We ran BEEF-vdW on a (11-20) film of MgSn2As2 (about 8 Å thick (on the ordered crystal's own axes)) and found that its vacuum work function is 4.7 eV.
When Au12Zn3Cu [Im-3m, cubic] is calculated with DFT (PBEsol), the mean atomic volume is 16 A^3/atom.
We ran vdW-DF2 on a neutral Ge_Rh center in Ba2RuRhGe2 [P-4m2, tetragonal] (24-atom supercell) and found that its density of states within about 0.4 eV of the Fermi energy is 0.690 states/eV per atom.
When a neutral V_Ge center in SnGeSe3 [P21/c, monoclinic] (40-atom supercell) is calculated with hybrid DFT (HSE06), the theoretical largest energy gap near the Fermi level is 1.053 eV and the theoretical occupied-unoccupied gap is 1.053 eV.
We ran rMS-RPBEl on the ScPd4As2(001) surface [P42/mnm, tetragonal] (10.0 Å thick film) and found that its density of states within about 0.2 eV of the Fermi energy is 0.529 states/eV per atom.
When ScRu4Sn3 [I4/mmm] is calculated with SOGGA (remark: doubtful: it includes the strain energy of another functional's geometry), the heat of formation is -0.4 eV per atom.
We ran DFT (PBEsol) on a neutral V_Te center (site 3 of 5) in Mg4CdTe5 [R3m, rhombohedral] (pure-element reservoirs, 30-atom supercell) and found that its ΔEf is 3.5 eV.
When a (001)-oriented film of Mg4PdBi (film thickness ~10 Å, plane indexed on the ordered lattice, In replacing the outermost Mg atoms) is calculated with MS1, the theoretical energy band gap is 0.0 eV.